* GaN, defect pair of Fe replacing Ga and a Ga monovacancy, charge -2, spin 3, about C1 symmetry, nucleus: Ga with 4 N at 1.90 to 1.96 Å, 3.17 Å from the atom with the most spin: HSE06 e²qQ/h for ⁶⁹Ga -16.7 MHz, nuclear quadrupole coupling asymmetry η 0.52, spin density integrated over the atom's Voronoi cell 0.005 electrons, integrated s spin density inside the atomic PAW sphere -0.003 electrons, p contribution to the site's PAW-sphere spin magnetisation -0.008 electrons, Nd↑ − Nd↓ in the atom's PAW sphere 0.013 electrons
* one Mo atom on free-standing monolayer h-BN with a single N vacancy, where it lands from above: r2SCAN+rVV10 QTAIM charge of Mo 0.28 e, Hirshfeld-partitioned spin magnetization on Mo 2.46 μB, net spin moment 3 μB, nearest-neighbour Mo–B distance 2.13 Å
* SiH3 adsorbed at the fluorinated (-111) face of monoclinic HfO2, 18.3 F per square nanometre, not dissociated, surface concentration 0.76E14 cm-2: ωB97M-V//r2SCAN+rVV10 (remark: not checked against measurements; the surface is metastable, as it has a lower form; a bond of the surface opens) ΔE_ads (negative means binding) -0.93 eV
* gaseous MoOCl2(OMe2), name: dichloro(dimethyl ether)oxomolybdenum: ωB97M-V//ωB97X-D3(BJ) (remark: not checked against measurements) first adiabatic ionization energy 7.55 eV
* β-Si3N4(0001) (6.0 NH2/nm², 6.0 NH/nm²), Al atom (bonded to C and 2 Cl, and to N of the surface) of intact adsorbed AlMeCl2, adsorbate coverage of 0.67 per nm²: r2SCAN ΔSCF on r2SCAN+rVV10 geometries (remark: its lab check passed, but had no case like this; its calibration, in a metal, may not carry over) Al 2p3/2 XPS peak position on a binding-energy scale zeroed at the adsorbate-free surface's vacuum level and calibrated with one measured line 78.01 eV
* (0001)-oriented α-quartz (SiO2) with 9.7 × 10¹⁴ geminal surface hydroxyls per cm², etch step (*O)SiF3 + NH3(g) → *OH + SiF3(NH2)(g) (NH3 breaking the last Si-O back bond; once the site has reacted with 1 HF), simulation cell of 1.44 nm²: r2SCAN+rVV10 outward surface dipole change per cell from before to after the step, with any gas-phase product removed 0.08 e Å
* dissociative electron capture by gaseous AlH2(NCO) to give AlH(NCO)⁻ and atomic hydrogen: r2SCAN-D4//ωB97X-D3(BJ) (remark: not checked against measurements) Eth (thermochemical, 0 K) 1.98 eV
* freestanding Hf0.5Zr0.5O2 membrane with (110) faces and 8 cation layers, derived from the monoclinic P21/c polymorph, alternately stacked Hf and Zr planes, 2 F replacing one O at a coverage of 3 substitution(s) per 38 Å² cell on each face: r2SCAN+rVV10 (remark: not checked against measurements; the k-mesh can miss a band edge) surface ionization potential on the side where the vacuum level lies higher 9.95 eV, IP (surface with the lower vacuum level) 9.78 eV, electron affinity Eea of the termination with the higher vacuum energy 5.43 eV, electron affinity χ at the face with the lower vacuum level 5.26 eV, calculated bandgap (counting any surface states) 4.52 eV
* CH3C(CH3)N on Cu(111): rev-vdW-DF2 Bader net charge Q_ads -0.44 e, Δφ on adsorption at 0.9 nm² per adsorbate -1.02 eV, harmonic ν_max of the adsorbate 3023 cm⁻¹
* COOH(ads) → COH(ads) + O(ads) on the Pt(111) surface: RPBE//rev-vdW-DF2 (remark: not checked against measurements) energy change of the surface reaction, each species adsorbed on its own 0.80 eV
* gas-phase dissociative ionization e⁻ + Ti(OtBu)2 → Ti(OtBu)⁺ (rearranged) + OtBu + 2 e⁻: ωB97M-V//ωB97X-D3(BJ) (remark: not checked against measurements) Eth (thermochemical, 0 K) 11.00 eV
* bond-breaking step that turns adsorbed CH3CHCH2 into adsorbed CH3CCH2 plus hydrogen adatom on Al/Rh-terminated RhAl(110): r2SCAN+rVV10//rev-vdW-DF2 (remark: not checked against measurements) energy change of the surface reaction, each species adsorbed on its own 0.36 eV
* decomposition of surface-bound BBB to B2* and B* on Ru/Si-terminated CsCl-type RuSi (110): harmonic transition-state theory on RPBE//rev-vdW-DF2 (remark: the saddle has no imaginary mode on a rigid slab; the surface itself rearranges) log10(k_rev/s⁻¹) at 300 °C, per site at unit coverages 8.6
* a-In–Ga–Zn–O with cation ratio In:Ga:Zn = 2:1:1, O atom (bonded to 3 In and 1 Zn; 2.63 Å from the defect) at an O vacancy (charge +2; the missing O was bonded to 3 In; nearest metals In at 2.2 Å, In at 2.5 Å, Ga at 2.7 Å, Zn at 2.7 Å and Zn at 2.8 Å): r2SCAN (remark: such values missed their lab check; a learned potential made the glass; includes a lasting rearrangement of the glass) ¹⁷O quadrupole coupling C_Q (eQV_zz/h) -3.11 MHz, asymmetry parameter of the nuclear quadrupole interaction 0.89
* W (Im-3m, No. 229), Cl trapped at a vacancy, vacancy creation plus Cl insertion beside 9 W, HCl dissociating to supply Cl and give off H2: RPBE on rescaled r2SCAN geometries (remark: not checked against measurements) solution energy without ZPE correction 5.45 eV, solution energy including r2SCAN zero-point energy 5.44 eV
* amorphous InGaZnO4 (cooled at 3 K/ps), In atom (neighbours O at 2.04, 2.14, 2.28, 2.41 and 2.58 Å; H at 1.78 Å; nearest metal In at 3.14 Å; 1.78 Å from the defect) at an O vacancy holding one H (charge -1; as H on metal; the missing O was bonded to 2 In and 1 Zn; nearest metals Zn at 1.4 Å, Ga at 1.5 Å, In at 2.4 Å, Zn at 2.9 Å and Zn at 3.5 Å): HSE06 ΔSCF on r2SCAN geometries (remark: not checked against measurements; a learned potential made the glass; metals trap two of the electrons, and in HSE06 such forms are almost never as stable as charge +1; without the cell's charged background, about 0.2 eV higher per unit of positive charge) In 3d core-level binding energy shift relative to the In average in the defect-free film 0.22 eV
* Ru(0001)-p(2×2)-O (θ = 1/4, hcp sites), C atom (in C9H9O3Ru; bonded to O and Ru, and to 3 Ru of the surface; one of 2 alike) of the adsorbed product of the step Ru(dmbd)(CO)3 → C9H9O3Ru* + H* (Ru(dmbd)(CO)3 dissociates at a C-H bond of one of the diene's methyls; dmbd = 2,3-dimethylbutadiene), adsorbate coverage of 0.99 per nm²: r2SCAN ΔSCF on r2SCAN+rVV10 geometries (remark: its lab check passed, but had no case like this; the product may have lower forms) BE(C 1s) relative to the Fermi edge with single-line experimental calibration 285.49 eV
* Cu2Si2Y (I4/mmm, No. 139), cell and coordinates from the r²SCAN meta-GGA: PBEsol + Boltzmann transport with a constant relaxation time (remark: the same calculation in r2SCAN missed its lab check on Hall coefficients for a constant mean free path) low-field Hall coefficient R0 for H ∥ a at T = 295 K 2.13 ×10⁻¹⁰ m³/C, low-field ordinary RH (295 K, H ∥ c) 1.25 ×10⁻¹⁰ m³/C, directionally averaged low-field Hall coefficient R0 at T = 295 K 1.84 ×10⁻¹⁰ m³/C
* reaction Mo((CH3)3CN)2Cl2(g) + 1/3 O3(g) → Mo(s) + 2 CH3C(CH3)NH(g) + 1/2 C2H4(g) + CO(g) + 2 HCl(g): ωB97M-V with measured sublimation enthalpies (remark: this method missed its lab check) ΔH_rxn(298 K) -0.49 eV
* a-In–Ga–Zn–O with cation ratio In:Ga:Zn = 1:1:4, Zn atom (bonded to 4 O at 1.89 to 2.01 Å), defect-free, melt-quenched sample 1: HSE06 on r2SCAN geometries (remark: such values missed their lab check; a learned potential made the glass) ⁶⁷Zn C_Q 13.1 MHz
* the reaction CH4* → CH3* + H* on Al/Co-terminated CoAl(110): harmonic transition-state theory on rev-vdW-DF2 (remark: this method missed its lab check on barriers) log10(kf/s⁻¹) at 200 °C 5.6, log10(kf/s⁻¹) at 300 °C 6.4, log10(kf/s⁻¹) at 400 °C 7.0, log10(k_rev/s⁻¹) at 300 °C, per site at unit coverages 4.1, log₁₀ of the surface reaction probability per collision from the gas phase at 300 °C -5.2
* unmodified α-Al2O3(0001) surface, ligand transfer O* + NbCl5 → O-NbCl4* + Cl*, which hands Cl to a top Al atom (originally bonded to 3 O), surface area of 1.37 nm² per cell: transition-state theory on ωB97M-V//r2SCAN+rVV10 (remark: not checked against measurements; a higher saddle may lie on the way) lg(k/s⁻¹) at 150 °C, reactant already adsorbed 11.6, lg(k/s⁻¹) at 250 °C, reactant already adsorbed 11.9, lg(k/s⁻¹) at 350 °C, reactant already adsorbed 12.0
* AlH(CH3)2 adsorbed on the Al-terminated (110) surface of γ-TiAl: detailed balance with unit sticking on optB88-vdW//rev-vdW-DF2 (remark: the same calculation in rev-vdW-DF2 missed its lab check on binding energies) log10(kd/s⁻¹) for desorption at 200 °C 2.5, log10(kd/s⁻¹) for desorption at 300 °C 5.1, log10(kd/s⁻¹) for desorption at 400 °C 7.0
* polar orthorhombic (Pca21) ZrO2 with Ca on 3.12% of the cation sites and compensating vacancies on 1.56% of the O sites, (111) film at +3% biaxial strain, one quasi-random Zr31CaO63 cell: r2SCAN+rVV10 volume/cation 35.10 Å^3, mean polar shift of the anions from ideal fluorite positions 0.223 Å, mean in-plane stress (tensile positive) 7.6 GPa